{"compound": "GaN", "system": "complex of silicon at the gallium position and calcium at the gallium position (Si_Ga–Ca_Ga), net magnetization 1 μB (q = +1), 0 μB (q = 0)", "method": "DFT-HSE06", "mass-weighted atomic displacement between the relaxed +1 and 0 charge states [amu^½ Å]": 1.90, "largest atomic displacement between the +1 and 0 charge states [Å]": 0.14}
{"compound": "Si(110), with one H on each top Si atom", "system": "etch step (*Si)(*SiH)2Si(NH2) + H2O(g) → (*Si)(*SiH)Si(NH2)(OH) + *SiH2 (H2O breaking the Si-Si chain bond), 1.25 nm² cell", "method": "HSE06-D3(BJ)//r2SCAN+rVV10 with a CCSD(T) cluster correction", "remark": "r2SCAN+rVV10 missed its lab check on barriers", "activation energy Ea with respect to the adsorbed reactant state [eV]": 2.49, "relative TS energy (separated reactants = 0) [eV]": 2.22, "Ea,rev [eV]": 1.89}
{"compound": "reactant complex of the gas-phase protolysis Rh(hfac)(CO)2 + HN(CH3)2 → Rh(N(CH3)2)(CO)2 + Hhfac", "system": "singlet; Hhfac: hexafluoroacetylacetone (enol), hfac: hexafluoroacetylacetonate", "method": "ωB97M-V//ωB97X-D3(BJ)", "remark": "not checked against measurements", "enthalpy relative to the separated reactants at 298 K [kJ/mol]": -43.5}
{"compound": "TaN", "space_group": "P-62m", "system": "S trapped at a vacancy of N, S next to 5 Ta and 2 N, including the vacancy's formation, S taken from H2S with release of H2, removed N referred to the pure element", "method": "RPBE on rescaled r2SCAN geometries", "remark": "not checked against measurements", "energy of solution ΔE_sol (ZPE not included) [eV]": 3.96, "heat of solution with the ZPE correction calculated in r2SCAN [eV]": 3.92}
{"compound": "ZrB2", "space_group": "P6/mmm", "system": "dissolved Mn, rich limits set by the pure elements or spontaneous vacancies, ignoring other compounds", "method": "PBEsol on r2SCAN geometries", "remark": "not checked against measurements; may not be converged with the cell's size; this route is in doubt", "Zr-rich equilibrium activation enthalpy of interstitial diffusion, with its most stable site as the zero of energy [eV]": 5.76, "B-rich equilibrium activation enthalpy of interstitial diffusion, with its most stable site as the zero of energy [eV]": 8.63}
{"compound": "bare InP(110)", "system": "band of the symmetric Hf-Cl stretch of Cl bonded to Hf and In (mixed with the Hf-P stretch of P bonded to Hf and three In; one mode per cell) at the reacting site after the step HfCl4 → HfCl3* + Cl*, slab model with a cell area of 1.5 nm²", "method": "rev-vdW-DF2", "remark": "the product may have lower forms", "harmonic normal-mode frequency [cm-1]": 339}
{"compound": "bare TiN(100)", "system": "reaction W(CO)6 → W(CO)5* + CO* (dissociative adsorption), 1.16 nm² cell", "method": "r2SCAN+rVV10", "remark": "its electronic state is in doubt; the saddle covers only a later part of the step; the saddle may be that of another motion", "Bader atomic charge Q(Ti) of the reacting atom in the transition-state structure [e]": 1.85, "Bader atomic charge Q(W) of the reacting atom in the transition-state structure [e]": 1.45, "Bader atomic charge Q(C) of the reacting atom in the transition-state structure [e]": 1.23}
{"compound": "corundum (Al2O3)", "system": "complex of yttrium at the aluminum position and magnesium at the aluminum position (Y_Al–Mg_Al), global-minimum configuration found for each charge state", "method": "DFT-r2SCAN", "remark": "its two charges lie on unlike sites or axes; not checked against measurements", "E(0/-) - E_VBM [eV]": 0.53, "shift per unit pressure of the (0/-1) defect level measured from the valence band edge, ET − EV [meV/GPa]": 8, "shift per unit pressure of the (0/-1) trap depth measured from the conduction band edge, EC − ET [meV/GPa]": 42}